Within r²SCAN, P substituting for S (site 2 of 3) in Zn8S3Se5 (space group R3m) (1 in 9) is found to have a unit-cell parameter a of 3.936 Å, a lattice parameter c of 77.02 Å, an average nearest-neighbor distance at the 4-coordinate dopant site of 2.321 Å and an atomic volume change ΔΩ/Ω_0 of 0.071 %.
A Bi atom occupying a Ge lattice site (site 2 of 4) in SnSi7Ge8 (space group C2) (site fraction 1/24) was studied in r²SCAN, where its unit-cell parameter a equals 7.976 Å, its cell length b equals 11.30 Å, its lattice parameter c equals 7.967 Å, its average nearest-neighbor distance at the 4-coordinate dopant site equals 2.695 Å and its atomic volume change ΔΩ/Ω_0 equals 1.498 %.
Sc substituting for Pt in PtTe2 (space group P-3m1) (1 in 9) was studied in PBEsol, where its unit-cell parameter a equals 4.036 Å, its lattice parameter c equals 5.318 Å, its average nearest-neighbor distance at the 6-coordinate dopant site equals 2.811 Å and its atomic volume change ΔΩ/Ω_0 equals 2.560 %.
A Ti atom occupying an Al lattice site (site 1 of 2) in InAl2As3 (space group Cc) (site fraction 1/12) was studied in r²SCAN, where its unit-cell parameter a equals 7.121 Å, its cell length b equals 12.38 Å, its lattice parameter c equals 7.112 Å, its average nearest-neighbor distance at the 4-coordinate dopant site equals 2.525 Å and its atomic volume change ΔΩ/Ω_0 equals 0.635 %.
Within r²SCAN, a La atom occupying a Sc lattice site (site 2 of 2) in Y3ScO6 (space group R-3) (site fraction 1/4) is found to have a unit-cell parameter a of 9.605 Å, a lattice parameter c of 10.90 Å, an average nearest-neighbor distance at the 6-coordinate dopant site of 2.379 Å and an atomic volume change ΔΩ/Ω_0 of 2.660 %.
VMo2TaS8 (space group P-6m2) was studied in rVV10, where its unit-cell parameter a equals 3.256 Å and its lattice parameter c equals 24.55 Å.
Fe5GaP (space group P4/mmm) was studied in r²SCAN, where its unit-cell parameter a equals 3.650 Å and its lattice parameter c equals 6.461 Å.
Pd4Al (space group P213) was studied in r²SCAN, where its unit-cell parameter a equals 6.650 Å.
Mg3Y3CuZnGa (space group P3) was studied in r²SCAN (remark: doubtful: the cell may not be fully relaxed), where its unit-cell parameter a equals 7.277 Å and its lattice parameter c equals 4.349 Å.
Within r²SCAN, Y4Pd12PS15 (space group R32) is found to have a unit-cell parameter a of 9.440 Å and a lattice parameter c of 23.07 Å.
Within r²SCAN+rVV10, an I atom occupying a Se lattice site (next to 3 Sb) in Ge2Sb4Se3Te5 (space group Cm) (site fraction 1/9) is found to have a unit-cell parameter a of 7.265 Å, a cell length b of 4.187 Å, a lattice parameter c of 27.48 Å, an average nearest-neighbor distance at the 3-coordinate dopant site of 3.187 Å and an atomic volume change ΔΩ/Ω_0 of 2.152 %.
Within r²SCAN, Ba4SiCl4 (space group C2/m) is found to have a unit-cell parameter a of 15.63 Å, a cell length b of 4.734 Å and a lattice parameter c of 11.57 Å.
Within HSE06, Sc2AlNbO7 (space group Cm) is found to have a unit-cell parameter a of 6.354 Å, a cell length b of 8.886 Å and a lattice parameter c of 5.156 Å.
Within r²SCAN, Ta3WCu4Al4 (space group Cm) is found to have a unit-cell parameter a of 8.460 Å, a cell length b of 5.002 Å and a lattice parameter c of 7.989 Å.
A Ge atom occupying a Si lattice site (site 1 of 3) in TiSi6C7 (space group Imm2) (doped with 16.7% germanium) was studied in HSE06, where its unit-cell parameter a equals 3.123 Å, its cell length b equals 22.01 Å, its lattice parameter c equals 4.432 Å, its average nearest-neighbor distance at the 4-coordinate dopant site equals 1.959 Å and its atomic volume change ΔΩ/Ω_0 equals 2.098 %.
SrPtAgGa2 (space group P4/nmm) was studied in r²SCAN, where its unit-cell parameter a equals 4.498 Å, its lattice parameter c equals 10.26 Å, its mass density equals 8.480 g/cm³, its mean nearest-neighbor separation equals 2.711 Å and its shortest interatomic distance d_min equals 2.484 Å.
Mn substituting for Ir in SrRu2IrGa4 (space group R-3m) (1 in 4) was studied in r²SCAN, where its unit-cell parameter a equals 4.224 Å, its lattice parameter c equals 27.78 Å, its average nearest-neighbor distance at the 8-coordinate dopant site equals 2.640 Å and its atomic volume change ΔΩ/Ω_0 equals 0.345 %.
Within r²SCAN, a Ni atom occupying a Pt lattice site in Cu3Au-type VPt3 (site fraction 1/24) (remark: doubtful) is found to have a unit-cell parameter a of 3.887 Å, an average nearest-neighbor distance at the 12-coordinate dopant site of 2.710 Å and an atomic volume change ΔΩ/Ω_0 of -0.854 %.
A P atom occupying a S lattice site (next to 2 Sn and 1 Ti) in ZrTiSn2S8 (space group P2/m) (site fraction 1/16) was studied in r²SCAN+D3(BJ), where its unit-cell parameter a equals 6.408 Å, its cell length b equals 3.610 Å, its lattice parameter c equals 11.45 Å, its average nearest-neighbor distance at the 3-coordinate dopant site equals 2.542 Å and its atomic volume change ΔΩ/Ω_0 equals -0.526 %.
A S atom occupying an O lattice site (3-fold site) in MgNi4O8 (space group R-3m) (site fraction 1/16) was studied in r²SCAN (remark: not the ground state), where its unit-cell parameter a equals 5.718 Å, its lattice parameter c equals 14.48 Å, its average nearest-neighbor distance at the 3-coordinate dopant site equals 2.179 Å and its atomic volume change ΔΩ/Ω_0 equals 1.781 %.
Within r²SCAN, Sn5CdSe6 (space group C2/m) is found to have a unit-cell parameter a of 7.326 Å, a cell length b of 12.64 Å, a lattice parameter c of 7.354 Å, a mass density of 6.106 g/cm³, a mean nearest-neighbor separation of 2.906 Å and a β (conventional cell) of 109.6 deg.
Within r²SCAN, a Cl atom occupying an O lattice site (site 1 of 2) in Mg2FeTaO6 (space group R3) (doped with 2.38% chlorine) (remark: not the ground state) is found to have a unit-cell parameter a of 5.164 Å, a lattice parameter c of 14.01 Å, an average nearest-neighbor distance at the 4-coordinate dopant site of 2.395 Å and an atomic volume change ΔΩ/Ω_0 of 2.089 %.
Within r²SCAN+D3(BJ), a vanadium atom occupying a Zr lattice site in ZrTeSe4 (space group P2/m) (site fraction 1/4) is found to have a unit-cell parameter a of 6.102 Å, a cell length b of 3.807 Å, a lattice parameter c of 6.776 Å, an average nearest-neighbor distance at the 6-coordinate dopant site of 2.564 Å and an atomic volume change ΔΩ/Ω_0 of -2.223 %.
Within HSE06, HfO2 (space group Pmn21) is found to have a unit-cell parameter a of 3.404 Å, a cell length b of 5.124 Å, a lattice parameter c of 3.766 Å, a mass density of 10.64 g/cm³, a mean nearest-neighbor separation of 2.065 Å and a shortest interatomic distance d_min of 2.055 Å. In experiments on HfO2 (tetragonal, P42/nmc), the density is 10010 kg/m³.